Calculations on FeCoSb2PS [Pm] (2 + 2 superlattice) with DFT (PBEsol) yield a volume of 16 Å³ per atom.
Calculations on trigonal Mg3P2 (magnesium phosphide) [P-3m1] with DFT (PBEsol) yield a highest zone-centre vibration of the computed cell of 338.6 cm⁻¹.
Calculations on a two-dimensional crystal of Bi1 Sb1 Te3 (2L, θ = 180°, Te atop Te) with PBE+D3(BJ) (remark: doubtful) yield an electron affinity of 4.3 eV.
With MACE-MPA-0 (machine-learned potential), we obtain for tetragonal As1 Cd1 Mg2 P1 [P-4m2] (2/2 superlattice) a volume of 21 Å³ per atom.
With DFT (PBE), we obtain for monoclinic Ge1 Se1 Sn1 Te1 [Cm] (4/4 superlattice) a density of 5.823 g/cm³, a mean distance to the nearest neighbour of 2.827 Å, a lattice constant a of 7.679 Å, a lattice constant b of 4.251 Å, a lattice constant c of 27.87 Å and a β of the conventional cell of 93.86 °.
With DFT (PBE), we obtain for hexagonal Li1 Sc1 Se2 [P-6m2] (remark: doubtful) a mean electron mass of 1.02 electron masses.
With DFT (PBEsol), we obtain for hexagonal Br3 Cs1 V1 [P6_3/mmc] (remark: not the ground state) a net moment of 0.6 μB per atom.
With rev-vdW-DF2, we obtain for MoTaSe2S2 [P3m1] (4 + 4 superlattice) (remark: doubtful: it includes the strain energy of another functional's geometry) an energy of formation of -0.9 eV per atom.
With DFT (PBE), we obtain for orthorhombic Al1 Ga1 N2 [Pmc2_1] (3/3 superlattice) a density of 4.620 g/cm³, a mean distance to the nearest neighbour of 1.922 Å, a lattice constant a of 9.528 Å, a lattice constant b of 5.494 Å, a lattice constant c of 5.139 Å and a mean distance from Ga to its 4 nearest neighbours of 1.964 Å.
With DFT-LDA, we obtain for CoNiSi2 [Pmm2] a density of states within about 0.4 eV of the Fermi level of 0.433 states/eV per atom and a largest spin moment on one atom of 0.000 μB.
Calculations on tetragonal Pb2 S1 Se2 Sn2 Te1 [P4/mmm] (1/1 superlattice) with rev-vdW-DF2 yield a bulk modulus of 46 GPa.
With TPSS, we obtain for tetragonal In2 Li1 Na1 O2 [P4/mmm] (1/1 superlattice) (remark: doubtful: it includes the strain energy of another functional's geometry) an energy of formation of -1.0 eV per atom.